Computed values

At the r2SCAN+rVV10 level, the reaction O-B(NMe2)2* + H2O → O-B(NMe2)(OH)* + HNMe2 (co-reactant's ligand exchange; following O-H* + B(NMe2)3 → O-B(NMe2)2* + HNMe2; the grafted B is bonded to one O of the surface) on (101) face of α-cristobalite (SiO2) bearing 4.9 single silanols (≡Si–OH) per square nanometre (1.63 nm² cell) (remark: not checked against measurements) shows an adsorption energy E_ads of the reactant (negative = exothermic) of -0.77 eV, a reaction energy after byproduct desorption, relative to the separated reactants of -0.25 eV, a net energy change from isolated reactants to isolated products at the most favorable site examined of -0.58 eV, a reaction energy from isolated reactants to adsorbed products (before desorption) of -0.94 eV and a desorption energy of the gas-phase product of 0.70 eV.